* Ar–Ba pair (neutral atoms, isolated), putative electronic ground state: scalar-relativistic r²SCAN energy difference ΔE between the second-lowest and lowest electronic configurations found at a separation of 1.2 Å 0.07 eV, energy difference ΔE between the second-lowest and lowest electronic configurations found at a separation of 1.3 Å 0.33 eV, energy difference ΔE between the second-lowest and lowest electronic configurations found at a separation of 1.4 Å 0.24 eV, energy difference ΔE between the second-lowest and lowest electronic configurations found at a separation of 1.5 Å 0.02 eV, energy difference ΔE between the second-lowest and lowest electronic configurations found at a separation of 1.6 Å 0.35 eV, energy difference ΔE between the second-lowest and lowest electronic configurations found at a separation of 1.8 Å 0.61 eV
* La–Hf pair (neutral atoms, isolated), putative electronic ground state: scalar-relativistic r²SCAN energy difference ΔE between the second-lowest and lowest electronic configurations found at a separation of 2.4 Å 0.22 eV
* an isolated pair of neutral He and Nb atoms, lowest electronic state found: scalar-relativistic r²SCAN energy difference ΔE between the second-lowest and lowest electronic configurations found at a separation of 0.9 Å 0.24 eV, energy difference ΔE between the second-lowest and lowest electronic configurations found at a separation of 1 Å 0.39 eV, energy difference ΔE between the second-lowest and lowest electronic configurations found at a separation of 1.1 Å 0.53 eV, energy difference ΔE between the second-lowest and lowest electronic configurations found at a separation of 1.2 Å 0.66 eV, energy difference ΔE between the second-lowest and lowest electronic configurations found at a separation of 1.3 Å 0.77 eV, energy difference ΔE between the second-lowest and lowest electronic configurations found at a separation of 1.4 Å 0.86 eV
* pair of neutral Zr atoms in vacuum, putative electronic ground state: scalar-relativistic r²SCAN energy difference ΔE between the second-lowest and lowest electronic configurations found at a separation of 1.5 Å 0.52 eV, energy difference ΔE between the second-lowest and lowest electronic configurations found at a separation of 1.6 Å 0.49 eV, energy difference ΔE between the second-lowest and lowest electronic configurations found at a separation of 1.8 Å 0.36 eV, energy difference ΔE between the second-lowest and lowest electronic configurations found at a separation of 2 Å 0.39 eV, energy difference ΔE between the second-lowest and lowest electronic configurations found at a separation of 2.2 Å 0.12 eV
* Al–K pair (neutral atoms, isolated), putative electronic ground state: scalar-relativistic r²SCAN energy difference ΔE between the second-lowest and lowest electronic configurations found at a separation of 0.8 Å 0.65 eV, energy difference ΔE between the second-lowest and lowest electronic configurations found at a separation of 0.9 Å 0.08 eV, energy difference ΔE between the second-lowest and lowest electronic configurations found at a separation of 1 Å 0.23 eV, energy difference ΔE between the second-lowest and lowest electronic configurations found at a separation of 2.2 Å 0.79 eV, energy difference ΔE between the second-lowest and lowest electronic configurations found at a separation of 2.4 Å 0.43 eV, energy difference ΔE between the second-lowest and lowest electronic configurations found at a separation of 2.6 Å 0.13 eV
* pair of neutral As atoms in vacuum, putative electronic ground state: scalar-relativistic r²SCAN energy difference ΔE between the second-lowest and lowest electronic configurations found at a separation of 0.45 Å 0.73 eV, energy difference ΔE between the second-lowest and lowest electronic configurations found at a separation of 0.5 Å 0.66 eV, energy difference ΔE between the second-lowest and lowest electronic configurations found at a separation of 0.6 Å 0.06 eV, energy difference ΔE between the second-lowest and lowest electronic configurations found at a separation of 0.7 Å 0.65 eV
* an isolated pair of neutral Be and Ta atoms, lowest electronic state found: scalar-relativistic r²SCAN energy difference ΔE between the second-lowest and lowest electronic configurations found at a separation of 0.15 Å 0.74 eV, energy difference ΔE between the second-lowest and lowest electronic configurations found at a separation of 0.2 Å 0.94 eV, energy difference ΔE between the second-lowest and lowest electronic configurations found at a separation of 0.25 Å 0.91 eV, energy difference ΔE between the second-lowest and lowest electronic configurations found at a separation of 0.3 Å 0.35 eV, energy difference ΔE between the second-lowest and lowest electronic configurations found at a separation of 0.35 Å 0.35 eV, energy difference ΔE between the second-lowest and lowest electronic configurations found at a separation of 1.1 Å 0.80 eV
* Sc–As pair (neutral atoms, isolated), putative electronic ground state: scalar-relativistic r²SCAN energy difference ΔE between the second-lowest and lowest electronic configurations found at a separation of 2 Å 0.64 eV, energy difference ΔE between the second-lowest and lowest electronic configurations found at a separation of 2.2 Å 0.60 eV
* Ca–Ba pair (neutral atoms, isolated), putative electronic ground state: scalar-relativistic r²SCAN energy difference ΔE between the second-lowest and lowest electronic configurations found at a separation of 1.4 Å 0.02 eV, energy difference ΔE between the second-lowest and lowest electronic configurations found at a separation of 1.5 Å 0.03 eV, energy difference ΔE between the second-lowest and lowest electronic configurations found at a separation of 1.8 Å 0.29 eV, energy difference ΔE between the second-lowest and lowest electronic configurations found at a separation of 2 Å 0.62 eV, energy difference ΔE between the second-lowest and lowest electronic configurations found at a separation of 2.2 Å 0.78 eV, energy difference ΔE between the second-lowest and lowest electronic configurations found at a separation of 2.4 Å 0.58 eV
* Zn–Ru pair (neutral atoms, isolated), putative electronic ground state: scalar-relativistic r²SCAN energy difference ΔE between the second-lowest and lowest electronic configurations found at a separation of 0.3 Å 0.16 eV, energy difference ΔE between the second-lowest and lowest electronic configurations found at a separation of 0.4 Å 0.43 eV, energy difference ΔE between the second-lowest and lowest electronic configurations found at a separation of 0.45 Å 0.25 eV, energy difference ΔE between the second-lowest and lowest electronic configurations found at a separation of 0.5 Å 0.74 eV, energy difference ΔE between the second-lowest and lowest electronic configurations found at a separation of 1.4 Å 0.06 eV, energy difference ΔE between the second-lowest and lowest electronic configurations found at a separation of 1.5 Å 0.71 eV
* pair of neutral N atoms in vacuum, putative electronic ground state: scalar-relativistic r²SCAN energy difference ΔE between the second-lowest and lowest electronic configurations found at a separation of 0.3 Å 0.14 eV, energy difference ΔE between the second-lowest and lowest electronic configurations found at a separation of 0.35 Å 0.26 eV, energy difference ΔE between the second-lowest and lowest electronic configurations found at a separation of 0.4 Å 0.96 eV
* Tc–Ru pair (neutral atoms, isolated), putative electronic ground state: scalar-relativistic r²SCAN energy difference ΔE between the second-lowest and lowest electronic configurations found at a separation of 1.4 Å 0.05 eV, energy difference ΔE between the second-lowest and lowest electronic configurations found at a separation of 1.5 Å 0.05 eV, energy difference ΔE between the second-lowest and lowest electronic configurations found at a separation of 1.6 Å 0.02 eV, energy difference ΔE between the second-lowest and lowest electronic configurations found at a separation of 1.8 Å 0.01 eV, energy difference ΔE between the second-lowest and lowest electronic configurations found at a separation of 2 Å 0.14 eV
* K–Sr pair (neutral atoms, isolated), putative electronic ground state: scalar-relativistic r²SCAN energy difference ΔE between the second-lowest and lowest electronic configurations found at a separation of 2.6 Å 0.36 eV, energy difference ΔE between the second-lowest and lowest electronic configurations found at a separation of 2.8 Å 0.27 eV, energy difference ΔE between the second-lowest and lowest electronic configurations found at a separation of 3 Å 0.14 eV, energy difference ΔE between the second-lowest and lowest electronic configurations found at a separation of 3.25 Å 0.06 eV, energy difference ΔE between the second-lowest and lowest electronic configurations found at a separation of 3.5 Å 0.24 eV, energy difference ΔE between the second-lowest and lowest electronic configurations found at a separation of 3.75 Å 0.40 eV
* Na–Tc pair (neutral atoms, isolated), putative electronic ground state: scalar-relativistic r²SCAN energy difference ΔE between the second-lowest and lowest electronic configurations found at a separation of 2.2 Å 0.33 eV, energy difference ΔE between the second-lowest and lowest electronic configurations found at a separation of 2.4 Å 0.22 eV
* Ni–Sr pair (neutral atoms, isolated), putative electronic ground state: scalar-relativistic r²SCAN energy difference ΔE between the second-lowest and lowest electronic configurations found at a separation of 0.4 Å 0.70 eV, energy difference ΔE between the second-lowest and lowest electronic configurations found at a separation of 0.45 Å 0.19 eV, energy difference ΔE between the second-lowest and lowest electronic configurations found at a separation of 0.5 Å 0.72 eV, energy difference ΔE between the second-lowest and lowest electronic configurations found at a separation of 0.6 Å 0.04 eV, energy difference ΔE between the second-lowest and lowest electronic configurations found at a separation of 1.3 Å 0.99 eV, energy difference ΔE between the second-lowest and lowest electronic configurations found at a separation of 1.4 Å 0.99 eV
* an isolated pair of neutral Te and Bi atoms, lowest electronic state found: scalar-relativistic r²SCAN energy difference ΔE between the second-lowest and lowest electronic configurations found at a separation of 1.1 Å 0.91 eV
* N–Ru pair (neutral atoms, isolated), putative electronic ground state: scalar-relativistic r²SCAN energy difference ΔE between the second-lowest and lowest electronic configurations found at a separation of 0.45 Å 0.39 eV, energy difference ΔE between the second-lowest and lowest electronic configurations found at a separation of 0.5 Å 0.36 eV
* Be–I pair (neutral atoms, isolated), putative electronic ground state: scalar-relativistic r²SCAN energy difference ΔE between the second-lowest and lowest electronic configurations found at a separation of 0.8 Å 0.74 eV
* Ne–Hf pair (neutral atoms, isolated), putative electronic ground state: scalar-relativistic r²SCAN energy difference ΔE between the second-lowest and lowest electronic configurations found at a separation of 2 Å 0.04 eV, energy difference ΔE between the second-lowest and lowest electronic configurations found at a separation of 2.2 Å 0.02 eV, energy difference ΔE between the second-lowest and lowest electronic configurations found at a separation of 2.4 Å 0.02 eV, energy difference ΔE between the second-lowest and lowest electronic configurations found at a separation of 2.6 Å 0.02 eV, energy difference ΔE between the second-lowest and lowest electronic configurations found at a separation of 2.8 Å 0.01 eV, energy difference ΔE between the second-lowest and lowest electronic configurations found at a separation of 3 Å 0.01 eV
* Al–Nb pair (neutral atoms, isolated), putative electronic ground state: scalar-relativistic r²SCAN energy difference ΔE between the second-lowest and lowest electronic configurations found at a separation of 0.2 Å 0.21 eV, energy difference ΔE between the second-lowest and lowest electronic configurations found at a separation of 0.45 Å 0.92 eV, energy difference ΔE between the second-lowest and lowest electronic configurations found at a separation of 0.5 Å 0.76 eV, energy difference ΔE between the second-lowest and lowest electronic configurations found at a separation of 0.9 Å 0.79 eV, energy difference ΔE between the second-lowest and lowest electronic configurations found at a separation of 1 Å 0.05 eV, energy difference ΔE between the second-lowest and lowest electronic configurations found at a separation of 1.1 Å 0.77 eV
* Nb–Cd pair (neutral atoms, isolated), putative electronic ground state: scalar-relativistic r²SCAN energy difference ΔE between the second-lowest and lowest electronic configurations found at a separation of 0.3 Å 0.01 eV, energy difference ΔE between the second-lowest and lowest electronic configurations found at a separation of 0.35 Å 0.25 eV, energy difference ΔE between the second-lowest and lowest electronic configurations found at a separation of 0.4 Å 0.10 eV, energy difference ΔE between the second-lowest and lowest electronic configurations found at a separation of 0.45 Å 0.05 eV, energy difference ΔE between the second-lowest and lowest electronic configurations found at a separation of 0.6 Å 0.48 eV, energy difference ΔE between the second-lowest and lowest electronic configurations found at a separation of 0.7 Å 0.04 eV
* W–Ir pair (neutral atoms, isolated), putative electronic ground state: scalar-relativistic r²SCAN energy difference ΔE between the second-lowest and lowest electronic configurations found at a separation of 1.6 Å 0.68 eV, energy difference ΔE between the second-lowest and lowest electronic configurations found at a separation of 2 Å 0.81 eV
* O–Sn pair (neutral atoms, isolated), putative electronic ground state: scalar-relativistic r²SCAN energy difference ΔE between the second-lowest and lowest electronic configurations found at a separation of 0.45 Å 0.87 eV, energy difference ΔE between the second-lowest and lowest electronic configurations found at a separation of 0.5 Å 0.67 eV, energy difference ΔE between the second-lowest and lowest electronic configurations found at a separation of 0.6 Å 0.74 eV, energy difference ΔE between the second-lowest and lowest electronic configurations found at a separation of 1 Å 0.65 eV, energy difference ΔE between the second-lowest and lowest electronic configurations found at a separation of 1.1 Å 0.81 eV
* Zn–W pair (neutral atoms, isolated), putative electronic ground state: scalar-relativistic r²SCAN energy difference ΔE between the second-lowest and lowest electronic configurations found at a separation of 0.35 Å 0.25 eV, energy difference ΔE between the second-lowest and lowest electronic configurations found at a separation of 0.5 Å 0.82 eV, energy difference ΔE between the second-lowest and lowest electronic configurations found at a separation of 0.6 Å 0.16 eV, energy difference ΔE between the second-lowest and lowest electronic configurations found at a separation of 0.8 Å 0.50 eV, energy difference ΔE between the second-lowest and lowest electronic configurations found at a separation of 0.9 Å 0.06 eV, energy difference ΔE between the second-lowest and lowest electronic configurations found at a separation of 1 Å 0.08 eV